First-principles data

rVV10 run on Sn2HfSe6 (space group C2/m) (remark: without LO-TO splitting) finished: top optical phonon = 216 cm-1
HSEsol run on B4P3Sb (space group Amm2) finished: calculated band gap = 1.00 eV